Calculated properties

Within r²SCAN, BaSr2Si6 (No. 148) is found to have a density of 3.664 g/cm³, a mean distance to the nearest neighbour of 2.692 Å, a lattice constant a of 6.930 Å, a lattice constant c of 15.72 Å, a mean distance from Ba to its 6 nearest neighbours of 3.245 Å and a mean distance from Sr to its 6 nearest neighbours of 3.204 Å. L12-ordered Fe3Pt (ε_biax = +1.2% in the (110) plane) was studied in r²SCAN, where its density equals 11.51 g/cm³, its mean distance to the nearest neighbour equals 2.576 Å, its shortest distance from Pt to its first shell of neighbours equals 2.576 Å, its longest distance from Pt to its first shell of neighbours equals 2.680 Å and its strain normal to the (110) plane equals -2.725 %. Within HSE06, Mg2Mn2SeTe3 (No. 115) (remark: not the ground state) is found to have a density of 4.085 g/cm³, a mean distance to the nearest neighbour of 2.716 Å, a lattice constant a of 4.481 Å, a lattice constant c of 12.56 Å and a mean distance from the Mn site to its 4 nearest neighbours of 2.689 Å. WVRu6 (No. 187) was studied in r²SCAN, where its density equals 12.68 g/cm³, its mean distance to the nearest neighbour equals 2.652 Å, its lattice constant a equals 5.446 Å, its lattice constant c equals 4.287 Å and its mean distance from the V site to its 12 nearest neighbours equals 2.680 Å.